| crystal | space group | method | intensity reflection coefficient at 450 nm [%] | intensity reflection coefficient at 550 nm [%] | intensity reflection coefficient at 633 nm [%] | intensity reflection coefficient at 650 nm [%] |
|---|---|---|---|---|---|---|
| BaSrZn4 | Immm, orthorhombic | r2SCAN | 53 | 67 | 68 | 69 |
| Ca4MgAu5 | P4/mmm, tetragonal | r2SCAN | 56 | 61 | 59 | 58 |
| Eu2PI | R-3m, rhombohedral | r2SCAN+rVV10 | 24 | 23 | 21 | 21 |
| Ca2Au4ZnGe3 | P-4m2 | r2SCAN | 47 | 56 | 51 | 53 |
| Ce2Zn5Sn | Cmcm, orthorhombic | r2SCAN | 47 | 50 | 54 | 55 |
| Sr2CaZn9 | R-3m, rhombohedral | r2SCAN | 60 | 73 | 79 | 79 |
| europium oxyiodide | P4/nmm, tetragonal | r2SCAN+rVV10 | 13 | 12 | 10 | 9 |
| Sc6MgRh5 | Immm, orthorhombic | r2SCAN | 34 | 41 | 49 | 51 |